Computed values

* CaNiO3 in No. 140: HSEsol maximum site-projected spin moment 0.751 Bohr magnetons
* LaGe3 in No. 166, neutral interstitial He atom (He_{i}), 48-atom supercell: DFT (PBEsol) density of electronic states g(E) within roughly 0.4 eV on either side of the Fermi level 0.480 states/eV per atom